Calculated properties

| Compound | System | Functional | Remark | Spin-up minus spin-down s-electron count in the atomic PAW sphere [electrons] | Spin-up minus spin-down p occupancy of the atom's PAW sphere [electrons] | d component of the site-projected spin magnetisation (PAW sphere) [electrons] |
|---|---|---|---|---|---|---|
| amorphous InGaZnO4 | Zn atom (neighbours O at 1.96, 1.97, 2.01 and 2.17 Å; nearest metal Ga at 2.99 Å; 2.08 Å from the defect) at an O vacancy (charge +1; the missing O was bonded to 1 In, 1 Ga and 2 Zn; nearest metals Ga at 1.8 Å, Zn at 2.1 Å, Zn at 2.1 Å, In at 2.7 Å and In at 3.2 Å) | r2SCAN meta-GGA | a learned potential made the glass; this form is never the stable one in HSE06 | 0.017 | 0.016 | 0.010 |